wurtzite ZnO (P63mc), Mn on Zn's site, in its lowest form at each charge
functional: DD-r2SCAN
remark: not checked against measurements
lowest principal value of the elastic dipole (positive if it expands the crystal) (charge 0): 2.9 eV
middle principal value of the elastic dipole (positive if it expands the crystal) (charge 0): 3.1 eV
highest principal value of the elastic dipole (positive if it expands the crystal) (charge 0): 3.1 eV

monoclinic Ga2O3, C-H pair (C_O–H_i), most stable configuration of each charge state
functional: HSE
remark: not checked against measurements
lowest principal value of the elastic dipole (positive if it expands the crystal) (charge +3, Fermi level at the valence band top): -0.1 eV
middle principal value of the elastic dipole (positive if it expands the crystal) (charge +3, Fermi level at the valence band top): 13.8 eV
highest principal value of the elastic dipole (positive if it expands the crystal) (charge +3, Fermi level at the valence band top): 21.3 eV

rutile GeO2, interstitial Mg atom, in the lowest-energy configuration along its migration path
functional: GGA-PBEsol
remark: not checked against measurements
lowest principal value of the elastic dipole (positive if it expands the crystal) (charge +2, Fermi level at the valence band top): 7.2 eV
middle principal value of the elastic dipole (positive if it expands the crystal) (charge +2, Fermi level at the valence band top): 18.2 eV
highest principal value of the elastic dipole (positive if it expands the crystal) (charge +2, Fermi level at the valence band top): 29.7 eV

alpha-quartz SiO2, Ga-for-Si substitution, most stable configuration of each charge state
functional: HSEsol
remark: the supercell may bias an open shell's anisotropy; not checked against measurements
lowest principal value of the elastic dipole (positive if it expands the crystal) (charge 0): 0.0 eV
middle principal value of the elastic dipole (positive if it expands the crystal) (charge 0): 1.3 eV
highest principal value of the elastic dipole (positive if it expands the crystal) (charge 0): 3.7 eV

BN (F-43m), interstitial O atom, in the lowest-energy configuration along its migration path
functional: r²SCAN
remark: not checked against measurements
lowest principal value of the elastic dipole (positive if it expands the crystal) (charge 0): 15.2 eV
middle principal value of the elastic dipole (positive if it expands the crystal) (charge 0): 15.6 eV
highest principal value of the elastic dipole (positive if it expands the crystal) (charge 0): 44.6 eV

alpha-GaN, P-vacancy pair (P_N–V_Ga), most stable configuration of each charge state
functional: DD-r2SCAN
remark: not checked against measurements
lowest principal value of the elastic dipole (positive if it expands the crystal) (charge -3, Fermi level at the valence band top): 11.1 eV
middle principal value of the elastic dipole (positive if it expands the crystal) (charge -3, Fermi level at the valence band top): 14.2 eV
highest principal value of the elastic dipole (positive if it expands the crystal) (charge -3, Fermi level at the valence band top): 23.1 eV

MgO (Fm-3m), Ag-for-Mg substitution, most stable configuration of each charge state
functional: DD-r2SCAN
remark: the supercell may bias an open shell's anisotropy; not checked against measurements
lowest principal value of the elastic dipole (positive if it expands the crystal) (charge 0): 5.9 eV
middle principal value of the elastic dipole (positive if it expands the crystal) (charge 0): 5.9 eV
highest principal value of the elastic dipole (positive if it expands the crystal) (charge 0): 13.7 eV

4H-SiC, As-vacancy pair (As_Si–V_C), most stable configuration of each charge state
functional: HSE
remark: not checked against measurements
lowest principal value of the elastic dipole (positive if it expands the crystal) (charge +1, Fermi level at the valence band top): -5.0 eV
middle principal value of the elastic dipole (positive if it expands the crystal) (charge +1, Fermi level at the valence band top): -5.0 eV
highest principal value of the elastic dipole (positive if it expands the crystal) (charge +1, Fermi level at the valence band top): 14.7 eV